cubic perovskite cesium calcium tribromide in Pm-3m, No. 221 by GW (G0W0@LDA) -> calculated energy gap 6.46 eV
MgCu2Ga2S5 (magnesium copper gallium sulfide) in Cm, No. 8 by PET-OMat-S (machine-learned potential) -> Voigt–Reuss–Hill shear modulus 29.23 GPa, E_VRH 76.95 GPa, highest Gamma-point phonon wavenumber of the calculated cell 387.6 1/cm, Poisson's ratio (Voigt–Reuss–Hill average) 0.316, polycrystalline longitudinal elastic wave velocity vl 5.370 km s⁻¹, polycrystalline transverse sound velocity 2.784 km s⁻¹
Rb2Cu2HfS4 in C222, -1.5% uniaxial strain along [001] by LDA+U -> elastic strain energy 1.248 meV atom⁻¹, uniaxial stress (tension positive) -1.190 GPa
ordered In0.5Al1.5BAs3 in P3m1, No. 156, in the InAl3B2P6 lattice by N12 -> electronic density of states near the Fermi level (within about 0.4 eV) 0.084 states/eV per atom